Simulation summary

According to DFT (LDA), a (010) slab of CoPTe in P21/c, #14 (14.4 Å film) (remark: doubtful: it includes the strain energy of another functional's geometry) has an E_surf of 1.35 J m⁻².

At the DFT (LDA) level, a (11-20) slab of Pt2CuIn4 in R-3m, #166 (4.3 Å film) shows a theoretical band gap of 0.00 eV.

At the DFT-r2SCAN level, a (100) film of CaFeNiAs2 (about 8 Å thick) (remark: not the ground state; doubtful) shows a work function φ of 4.20 eV.

At the DFT-HSE06 level, the (100) surface of ScZr2Zn5 in I4/mmm (4.4 Å film) shows a theoretical band gap of 0.00 eV.

According to r²SCAN+D3(BJ), a 2D sheet of HfZrS3Se in C2/m, #12 (2 layers) has an E_vac − E_VBM of 6.34 eV.

According to DFT-PBEsol, a neutral hydrogen interstitial defect (H(i)) in NaSrLaF6 in P3, #143 (27-atom cell, from the pure elements) has a defect formation energy of 2.62 eV.

At the r²SCAN+rVV10 level, VRuFePt in Pmmm, #47 (remark: doubtful) shows a N(E) within ~0.4 eV of EF of 0.742 states/eV per atom, a spin polarisation near the Fermi level of -43.64 % and a maximum atom-resolved spin moment of 3.136 Bohr magnetons.

According to DFT-HSE06, the (100) surface of ZrPt2Si2 in P4/nmm (5.8 Å film) has a N(E) within ~0.2 eV of EF of 0.398 states/eV per atom.

At the DFT-HSE06 level, a (100) slab of MnAlSi in P4/nmm, #129 (9.5 Å film) shows a theoretical band gap of 0.00 eV.

At the HISS level, a (11-20) slab of MgCo4Ga3 in R-3m, #166 (4.0 Å film) shows a theoretical band gap of 0.00 eV.

According to DFT-HSE06, Lu4SnGeTe2 in I-4, #82 (remark: doubtful: the cell and its end members may not have kept one structure) has a formation energy referenced to the I-42d phases of Lu2GeTe and Lu2SnTe of 0.418 meV/atom.

At the PET-OMat-S (machine-learned potential) level, a neutral bismuth antisite on the cadmium site (BiCd) (site 2 of 2) in CdBiSb in P1, #1 (36-atom cell, from the pure elements) (remark: doubtful: it relaxed to a cell whose proportions differ from the given one's by over 8%) shows a defect formation energy of 0.34 eV.